Crystal  Symmetry  System  Theory  Result
In5N2PAs2  R3m  +2.4% biaxial strain in the (0001) plane  GGA-PBEsol  minimum optical phonon frequency ω_min at the Γ point (imaginary modes negative) 32.31 cm-1
ordered HgS0.2Se0.6Te0.2  R3m  -  r2SCAN meta-GGA  minimum optical phonon frequency ω_min at the Γ point (imaginary modes negative) 14.23 cm-1
LaZn2HgSi  I4mm  -  PET-OMat-S (machine-learned potential)  minimum optical phonon frequency ω_min at the Γ point (imaginary modes negative) 58.19 cm-1
MgZn5Se6  P3m1  -  r2SCAN meta-GGA  minimum optical phonon frequency ω_min at the Γ point (imaginary modes negative) 29.99 cm-1; mean electronic dielectric constant ε∞ 5.924; static refractive index n(0) averaged over directions 2.434; optical birefringence (extraordinary minus ordinary) -0.007
HfNbCN  I4_1md  -  GGA-PBEsol  minimum optical phonon frequency ω_min at the Γ point (imaginary modes negative) 151.2 cm-1; ρph(300 K) in the ab plane 20.42 μΩ-cm; c-axis resistivity due to electron-phonon scattering at 300 K 78.52 μΩ-cm; λe-ph 0.813; electron mean free path at 300 K 3.510 nm
RhNiCu  P4mm  -  r2SCAN meta-GGA  minimum optical phonon frequency ω_min at the Γ point (imaginary modes negative) 87.42 cm-1
WSnS2Se2  R3m  -  rVV10  minimum optical phonon frequency ω_min at the Γ point (imaginary modes negative) 20.30 cm-1
GeSi10C  P3m1  -1% biaxial strain parallel to (0001)  SOGGA  minimum optical phonon frequency ω_min at the Γ point (imaginary modes negative) 60.25 cm-1
TaRhPt  P6_3/mmc  keeping the TaRhCo lattice  GGA-PBEsol  minimum optical phonon frequency ω_min at the Γ point (imaginary modes negative) 80.89 cm-1
ScMoN3  Ama2  -  PET-OMat-S (machine-learned potential)  minimum optical phonon frequency ω_min at the Γ point (imaginary modes negative) 97.33 cm-1
NaCl-type HfC  -  uniaxial strain ε = +1% along [110]  PET-OMat-S (machine-learned potential)  minimum optical phonon frequency ω_min at the Γ point (imaginary modes negative) 351.1 cm-1
CaMnSi2O6  R-3  -  rigid-ion Morse (force field)  minimum optical phonon frequency ω_min at the Γ point (imaginary modes negative) 91.92 cm-1
ordered RbHg0.5Zn0.5F3  Fm-3m  -  PET-MAD-S 1.6 (machine-learned potential)  minimum optical phonon frequency ω_min at the Γ point (imaginary modes negative) 49.62 cm-1
Cd7S2Se3Te2  R3m  -  r2SCAN meta-GGA  minimum optical phonon frequency ω_min at the Γ point (imaginary modes negative) 17.73 cm-1; average κL at 300 K 3.680 W/(m·K); basal-plane (⊥ c) lattice thermal conductivity at T = 300 K 3.933 W/(m·K); c-axis lattice thermal conductivity at 300 K 3.174 W/(m·K); direction-averaged lattice contribution to the thermal conductivity at 300 K with every element isotopically pure 3.731 W/(m·K)
SrZn2GeSi  I4mm  -  PET-OMat-S (machine-learned potential)  minimum optical phonon frequency ω_min at the Γ point (imaginary modes negative) -25.02 cm-1
NiGe  P2_13  -  PET-OMAD-S (machine-learned potential)  minimum optical phonon frequency ω_min at the Γ point (imaginary modes negative) 86.94 cm-1